First-principles data

Ti2GaAl (Fm-3m) / HSE06 / heat of formation: -0.31 eV atom⁻¹
Zr$_{4}$C$_{2}$SbTe (P$\bar{6}$m2) / HSE06 (remark: doubtful: it includes the strain energy of another functional's geometry) / heat of formation: -1.01 eV atom⁻¹
SnSi$_{3}$C$_{2}$Ge$_{2}$ (Pmm2) / SevenNet-0 (machine-learned potential) (remark: doubtful: it relaxed to a cell whose proportions differ from the given one's by over 8%) / heat of formation: 0.27 eV atom⁻¹
CaPbF6 (R-3) / PET-MAD-S 1.6 (machine-learned potential) / heat of formation: -2.93 eV atom⁻¹
PbRhCl$_{6}$ (R$\bar{3}$m) / AM05 (remark: doubtful: it includes the strain energy of another functional's geometry) / heat of formation: -0.68 eV atom⁻¹
MgZn$_{3}$Sn$_{4}$As$_{8}$ (P1) / PET-OMat-S (machine-learned potential) / heat of formation: -0.21 eV atom⁻¹
In$_{3}$GaPAs$_{3}$ (P3m1) / HSE06 / heat of formation: -0.35 eV atom⁻¹
SO$_{2}$ (Aea2) / r²SCAN+rVV10 / heat of formation: -1.15 eV atom⁻¹